Computed values

Calculations on NaZn3(H2AsO4)(AsO4)2 [C2/c] with DFT (r2SCAN) yield a hole mass along the b-axis of 1.7 m₀, a m$_h$* (12° from c) of 1.7 m₀ and an effective mass of holes at 12° to the bc-plane normal of 8.2 m₀.

With DFT (r2SCAN), we obtain for YWB4 [Pbam] a m$_h$* (∥ c) of 0.16 m₀, an a-axis hole mass m$_h$,a of 0.91 m₀ and a hole mass along the b-axis of 2.5 m₀.

With r2SCAN+rVV10, we obtain for OsOF$_4$ [P2$_1$2$_1$2$_1$, #19] a m$_h$* (∥ c) of 9.4 m₀, a hole mass along the b-axis of 12 m₀ and an a-axis hole mass m$_h$,a of 20 m₀.

Calculations on HfLi$_2$S$_3$ [C2/c, #15] with DFT (r2SCAN) yield a m$_h$* (5° from c) of 0.37 m₀, a hole mass along the b-axis of 0.85 m₀ and an effective mass of holes at 5° to the bc-plane normal of 1.2 m₀.